Calculated properties

Q: What does r²SCAN+rVV10 give for a shorted capacitor of monoclinic (P21/c) Hf0.5Zr0.5O2 (001) between Ti-ended TiN(111) electrodes (8 cation planes thick, ordered alloy, clamped to the polar phase's lattice, twofold axis a along the polar phase's long axis, rock-salt TiN strained to fit the film, abrupt single-domain model) (remark: not checked against measurements; the reference film became distorted at an interface)?
A: The total energy of the capacitor minus that of its polar-film counterpart is 17 meV per formula unit and the part of the energy relative to the polar capacitor that comes from the two interfaces and the field is 0.50 J/m².

Q: What does spin-polarized r²SCAN+rVV10 on geometries relaxed without spin give for a ZrO2(100) thin-film capacitor (tetragonal P42/nmc polymorph) with Ti-terminated TiN(111) electrodes at zero bias (short circuit) (8 cation planes thick, clamped to the polar phase's lattice, pseudocubic indices, fourfold axis in the plane along the polar phase's long axis, rock-salt TiN strained to fit the film, abrupt single-domain model) (remark: not checked against measurements)?
A: The total energy of the capacitor minus that of its polar-film counterpart is -4 meV per formula unit.

Task: estimate the RPBE on r²SCAN+rVV10 geometries result for a tetragonal P42/nmc Hf0.5Zr0.5O2 (100) film sandwiched between W(110) electrodes under short-circuit conditions (8 cation planes thick, ordered alloy, clamped to the polar phase's lattice, pseudocubic indices, fourfold axis in the plane along the polar phase's long axis, bcc W strained to fit the film, abrupt single-domain model) (remark: not checked against measurements).
Answer: total energy of the capacitor minus that of its polar-film counterpart 79 meV per formula unit and part of the energy relative to the polar capacitor that comes from the two interfaces and the field 0.15 J/m²